First-principles data

intermetallic NiPt6Al2 (Fmmm) by r²SCAN + SOC => orbital moments (spins along c, Ni) -0.004 μB
MgO (Fm-3m), Na on Mg's site by DD-RSH-CAM (remark: further charges may be stable; this method failed its lab check on such levels) => transition level above valence band (+1/0) 1.37 eV, transition level below conduction band (+1/0) 7.20 eV
intermetallic Ba2MgIn (Imm2) by DFT (r2SCAN) => field gradient's asymmetry (Mg) 0.91
iron aluminum silicide (Fe5Al4Si) (P4/mmm) by DFT (r2SCAN) => states at the Fermi level 0.39 per eV per atom
Ba4PS2 (Cmcm) by r²SCAN+rVV10 => energy above hull 76 meV/atom, cohesive energy 4.45 eV/atom, density 4.29 g/cm³
yttrium silver selenide (YAgSe2) (P-421m) by HSE06 + SOC => undoped Seebeck coefficient (a, 900 K) 12 μV/K
manganese gallium selenide (MnGa2Se4) (I-42m) by r²SCAN + SOC => orbital moments (spins along c, Mn) 0.010 μB, orbital moments (spins along a, Mn) 0.014 μB
iron neptunium titanium oxide (FeNpTiO6) (P42nm) by r²SCAN+U shifted to the HSE06 gap => direct absorption at 589 nm 17 per μm
lithium mercury chloride (LiHgCl3) (Cmc21) by r²SCAN+rVV10 => field gradient's asymmetry (Li) 0.17, field gradient Vzz (Hg) -27.9 ×10²¹ V/m², field gradient's asymmetry (Hg) 0.49
Zn2Al2S5 (P21), electrons by HSE06 + SOC => highest power factor over relaxation time (300 K) 15 ×10¹⁰ W/(m K² s), highest power factor over relaxation time (600 K) 38 ×10¹⁰ W/(m K² s), highest power factor over relaxation time (900 K) 53 ×10¹⁰ W/(m K² s)
AgKP2O6 (P21/c), calculated at 300 K by DFT (r2SCAN) => median free path (heat carriers) 3.1 nm
gold zirconium telluride (Au3ZrTe4) (P-43m), gold-197 Mössbauer spectra by r²SCAN+rVV10 => quadrupole splitting (Au) -0.92 mm/s, field gradient Vzz (Au) -8.67 ×10²¹ V/m², field gradient's asymmetry (Au) 0.00